Computed values

We ran r2SCAN on C$_2$InNb$_4$Ni (P$\bar{6}$m2) and found that its a-axis length is 3.142 Å, its cell length c is 13.62 Å, its crystallographic density D$_x$ is 8.114 g cm⁻³, its mean nearest-neighbor separation is 2.352 Å and its shortest interatomic contact is 2.189 Å.
We ran r²SCAN+D3(BJ) on the I$_\text{Se}$ defect (site 4 of 5) in Hf$_4$S$_5$Se$_5$Zr (P3m1) (1 in 15) and found that its a-axis length is 3.700 Å, its cell length c is 30.42 Å, its average distance from the impurity site to the 3 nearest atoms is 2.979 Å and its volumetric strain based on volume per atom is 0.868 %.
When Be substituting for Cd in wurtzite CdSe (P63mc) (25% Be) is calculated with HSE06, the a-axis length is 4.155 Å, the cell length c is 6.945 Å, the average distance from the impurity site to the 4 nearest atoms is 2.410 Å and the volumetric strain based on volume per atom is -10.58 %.
We ran r2SCAN on Mn$_2$O$_8$V$_3$ (C2/m) and found that its a-axis length is 10.55 Å, its unit-cell edge length b is 5.814 Å and its cell length c is 4.834 Å.
We ran PBEsol on MgO$_6$RhSr$_2$ (R$\bar{3}$) (remark: not the ground state) and found that its a-axis length is 5.558 Å and its cell length c is 13.44 Å.
We ran r2SCAN on As$_3$Cs$_2$Mo$_3$ (P$\bar{6}$m2) and found that its a-axis length is 10.86 Å and its cell length c is 4.456 Å.
When AlLa$_2$Ru$_2$ (Immm) is calculated with r2SCAN, the a-axis length is 4.009 Å, the unit-cell edge length b is 6.136 Å, the cell length c is 8.913 Å, the crystallographic density D$_x$ is 7.679 g cm⁻³, the mean nearest-neighbor separation is 2.745 Å and the shortest interatomic contact is 2.533 Å.
When the Zn$_\text{Cu}$ defect in CsCu$_3$O$_2$ (P$\bar{3}$m1) (1 in 18) is calculated with HSE06, the a-axis length is 5.317 Å, the cell length c is 5.640 Å, the average distance from the impurity site to the 2 nearest atoms is 1.967 Å and the volumetric strain based on volume per atom is 1.720 %.